[transition-state theory on r2SCAN+rVV10] Ir/Ir(111), single adatom at an A-type step with alternating Ir and Cu edge atoms (remark: this method missed its lab check on barriers; the added element's arrangement is assumed; the prefactor is assumed, and may be tenfold off): kex,down per path (T = 25 °C) = 9.8e+06 s⁻¹, kex,down per path (T = 100 °C) = 1.2e+08 s⁻¹, kex,down per path (T = 250 °C) = 2.2e+09 s⁻¹, kex,down per path (T = 400 °C) = 1.1e+10 s⁻¹
[transition-state theory on r2SCAN+rVV10 with RPBE's prefactor] single Ni adatom at an A step (with a square microfacet) of Co(0001) (remark: this method missed its lab check on barriers; the prefactor is assumed, and may be tenfold off; only a scale, as the barrier is under 3 kT): kex,down per path (T = 400 °C) = 1.4e+11 s⁻¹
[transition-state theory on PBEsol with r2SCAN+rVV10's prefactor] single Cu adatom at a B-type step on Cu(111) (remark: the same calculation in r2SCAN+rVV10 missed its lab check on barriers; the prefactor is assumed, and may be tenfold off): kex,down per path (T = 25 °C) = 4.1e+08 s⁻¹, kex,down per path (T = 100 °C) = 2.2e+09 s⁻¹, kex,down per path (T = 250 °C) = 1.6e+10 s⁻¹, kex,down per path (T = 400 °C) = 4.6e+10 s⁻¹
[transition-state theory on r2SCAN+rVV10 with PBEsol's prefactor] lone Rh adatom at an A-type step edge on the Rh(111) surface (remark: this method missed its lab check on barriers; the slab's magnetism may be an artefact; the prefactor is assumed, and may be tenfold off): kex,down per path (T = 25 °C) = 2.5e+06 s⁻¹, kex,down per path (T = 100 °C) = 3.9e+07 s⁻¹, kex,down per path (T = 250 °C) = 9.2e+08 s⁻¹, kex,down per path (T = 400 °C) = 5.3e+09 s⁻¹